Computed values

Al(NiPr2) + H⁻ channel of DEA to gaseous AlH(NiPr2)
functional: r2SCAN-D4//ωB97X-D3(BJ)
remark: not checked against measurements
thermodynamic threshold energy at 0 K: 1.29 eV

gas-phase dissociative electron attachment e⁻ + SiH2(PMe3) → SiH2⁻ + PMe3
functional: ωB97M-V//ωB97X-D3(BJ)
remark: not checked against measurements
thermodynamic threshold energy at 0 K: 0.60 eV

dissociative electron attachment to gas-phase Ga(OH) giving OH⁻ and Ga
functional: PBE0-D3(BJ)//ωB97X-D3(BJ)
remark: not checked against measurements
thermodynamic threshold energy at 0 K: 2.96 eV

the gas-phase dissociative electron attachment e⁻ + HfCl2(OiPr) → HfCl2⁻ + OiPr
functional: PBE0-D3(BJ)//ωB97X-D3(BJ)
remark: not checked against measurements
thermodynamic threshold energy at 0 K: 4.01 eV

the gas-phase ion-pair formation e⁻ + Mo(NCMe)2 → Mo(NCMe)⁻ + MeCN⁺ + e⁻, NCMe: acetonitrile
functional: r2SCAN-D4//ωB97X-D3(BJ)
remark: not checked against measurements; an electronic state is unsure; a ground state's spin is unsure
thermodynamic threshold energy at 0 K: 11.40 eV

gas-phase ion-pair formation e⁻ + Sn(OMe)2 → Sn(OMe)⁺ + OCH3⁻ + e⁻
functional: B2GP-PLYP-D3(BJ)//ωB97X-D3(BJ)
remark: not checked against measurements
thermodynamic threshold energy at 0 K: 8.41 eV

gas-phase dissociative electron attachment e⁻ + GeH3(NMe2) → GeH3 + NMe2⁻
functional: ωB97M-V//ωB97X-D3(BJ)
remark: not checked against measurements
thermodynamic threshold energy at 0 K: 2.51 eV

gas-phase EI fragmentation C2F5Cl + e⁻ → [CF2ClCF2]⁺ + F + 2e⁻, parent molecule: chloropentafluoroethane
functional: ωB97M-V//ωB97X-D3(BJ)
thermodynamic threshold energy at 0 K: 14.17 eV